CuZn2GaTe4 (I-42m)
functional: rSCAN
remark: doubtful: it includes the strain energy of another functional's geometry
E_f: -0.45 eV atom⁻¹

TlSbP2S6 (P2_1)
functional: PET-MAD-S 1.6 (machine-learned potential)
E_f: -0.42 eV atom⁻¹

Al8Te3Se (Amm2)
functional: DFT (PBEsol)
E_f: -0.01 eV atom⁻¹

TiCrIr6 (P-6m2)
functional: TPSS
remark: doubtful: it includes the strain energy of another functional's geometry
E_f: -0.45 eV atom⁻¹

Sr4Mg5La (P4/mmm)
functional: DFT (PBEsol)
E_f: -0.06 eV atom⁻¹

HfPtO4 (I4_1md)
functional: r2SCAN+D3(BJ)
E_f: -2.23 eV atom⁻¹

Cu2Ga2SeTe3 (Cm)
functional: DFT (PBEsol)
remark: doubtful: it relaxed to a cell whose proportions differ from the given one's by over 8%
E_f: -0.27 eV atom⁻¹

MgHg3Se3Te (P3m1)
functional: PET-MAD-S 1.6+D3(BJ) (machine-learned potential)
E_f: -0.52 eV atom⁻¹